PET-OMat-S (machine-learned potential) gives AgInSn (C2/m, No. 12) (remark: doubtful: it relaxed to a cell whose proportions differ from the given one's by over 8%) a formation energy of 0.0 eV per atom.
rMS-RPBEl gives Hg2SnS2Te (I4/mmm, No. 139) a formation energy of 0.0 eV per atom.
GGA-PBEsol gives Sr2CuNiO3Se (P4/nmm, No. 129) a formation energy of -1.7 eV per atom.
SevenNet-l3i5 (machine-learned potential) gives MnCu5P (P4/mmm) (remark: doubtful: it relaxed to a cell whose proportions differ from the given one's by over 8%) a formation energy of 0.1 eV per atom.